First-principles data

| Formula | Symmetry | Case | Method | Result |
|---|---|---|---|---|
| HfSnO₄ | Cmmm, #65 | - | HSE06@PBE | computed band gap Eg 3.91 eV |
| ZnPbO2 | P4mm | at 3 GPa | HSE06@PBE | computed Eg^dir 3.068 eV |
| InBi | F-43m | +3% biaxial strain in the (110) plane | PBEsol | computed band gap Eg 0.00 eV |
| gallium phosphate (GaPO₄) | I-4, #82 | - | PET-MAD-S 1.6 (machine-learned potential) | Hill-averaged shear modulus GH 20.32 GPa; Young's modulus E in the Hill approximation 48.42 GPa; elastic stiffness constant C11 59.22 GPa; elastic stiffness constant C12 -10.06 GPa; elastic stiffness constant C13 23.21 GPa; elastic stiffness constant C33 59.31 GPa |
| SiGe | P21 | - | Tersoff (force field) | V/N 21.3 Å3/atom |
| gamma-Zn3P2O8 | P21/c | - | HSE06 | computed Eg^dir 5.707 eV |
| KH₂PO₃Te | Cm, #8 | uniaxially strained by -1.2% along [010] | r2SCAN | longest H–neighbour distance in the first coordination sphere 1.022 Å; average transverse strain 0.451 % |
| GeSi₃C₄ | P3m1, #156 | - | PET-OMat-S (machine-learned potential) | E_f -0.09 eV atom⁻¹ |